DFT results

HSE06 on r2SCAN+rVV10 geometries gives zinc-blende Al0.75Sc0.25N co-doped with 2.08% Ca on the cation sublattice and 2.08% O on the anion sublattice (stress-free, Al35Sc12CaN47O SQS supercell, one configuration) (remark: not checked against measurements) a valence-band-edge shift from the wurtzite phase, referenced to the anions of 0.13 eV and a shift of the conduction band minimum from its wurtzite-phase value, referenced to the anions of -0.72 eV. HSE06 on r2SCAN+rVV10 geometries gives zinc blende AlN co-doped with 37.5% Mg and 12.5% W on the cation sites (stress-free, Al24Mg18W6N48 SQS supercell, one configuration) (remark: not checked against measurements) a valence-band-edge shift from the wurtzite phase, referenced to the anions of -0.08 eV and a shift of the conduction band minimum from its wurtzite-phase value, referenced to the anions of 0.56 eV. HSE06 on r2SCAN+rVV10 geometries gives zinc blende GaN with Ca on 4.17% of the cation sites and Sn on 4.17% of the cation sites (stress-free, one quasi-random Ga44Ca2Sn2N48 cell) (remark: not checked against measurements) a valence-band-edge shift from the wurtzite phase, referenced to the anions of 0.44 eV and a shift of the conduction band minimum from its wurtzite-phase value, referenced to the anions of -0.22 eV.